Computed values

Task: estimate the DFT (LDA) result for As substituting for In in delafossite AgInO2 [R-3m] (1 in 7) (remark: doubtful: it includes the strain energy of another functional's geometry).
Answer: substitution energy 1.9 eV

Task: estimate the SCAN result for the (11-20) surface of rhombohedral AgBr<sub>3</sub> [R-3m] (6.3 Å thick layer) (remark: doubtful: it includes the strain energy of another functional's geometry).
Answer: surface energy 0.1 J/m²

Q: What does r2SCAN+rVV10 give for the (10-10) surface of hexagonal Al<sub>2</sub>Cu<sub>3</sub>Ti [P6<sub>3</sub>/mmc] (7.1 Å thick layer)?
A: The work function is 4.4 eV.

Q: What does DFT-r2SCAN give for the (010) surface of monoclinic Zr<sub>2</sub>MnIn<sub>2</sub>S<sub>6</sub> [C2/m] (16.3 Å thick layer) (remark: not the ground state)?
A: The net moment is 0.5 μB per atom.